Formula; System; Method; Remark; Result
a free-standing (011) film of 7 cation layers cut from non-polar orthorhombic (Pbcn) Hf0.5Zr0.5O2; indexed on a 4.9 × 5.7 × 5.2 Å cell, Hf and Zr in alternate planes, bare; r²SCAN+rVV10; not checked against measurements; "effective coordination number (ECN) in cation layer 1, counting from the face with higher E_vac 4.5; effective coordination number (ECN) in cation layer 2, counting from the face with higher E_vac 5.6; effective coordination number (ECN) in cation layer 3, counting from the face with higher E_vac 5.9; effective coordination number (ECN) in cation layer 4, counting from the face with higher E_vac 5.8; effective coordination number (ECN) in cation layer 5, counting from the face with higher E_vac 5.9; effective coordination number (ECN) in cation layer 6, counting from the face with higher E_vac 5.6"
isolated slab with 6 metal-atom layers built from bulk ferroelectric Pca21 ZrO2 in the (101) orientation; polar axis c, bare; r²SCAN+rVV10; "not checked against measurements; it may have no barrier to the lower form; only metastable"; "ECN of cation layer 1 from the P+ surface 5.2; ECN of cation layer 2 from the P+ surface 6.5; ECN of cation layer 3 from the P+ surface 6.5; ECN of cation layer 4 from the P+ surface 6.5; ECN of cation layer 5 from the P+ surface 6.1; ECN of cation layer 6 from the P+ surface 4.8"
c-HfO2 (110) slab in vacuum (Fm-3m, 8 cation layers); with 2 H2O taken up on each face per 36 Å² cell; r²SCAN+rVV10; "not checked against measurements; the film left that phase as it relaxed, and what it became depends on the search"; "mean effective coordination number CN_eff for cation plane 1 from the top surface and its counterpart from the bottom surface 6.4; mean effective coordination number CN_eff for cation plane 2 from the top surface and its counterpart from the bottom surface 6.7; mean effective coordination number CN_eff for cation plane 3 from the top surface and its counterpart from the bottom surface 6.8; mean effective coordination number CN_eff for cation plane 4 from the top surface and its counterpart from the bottom surface 6.8"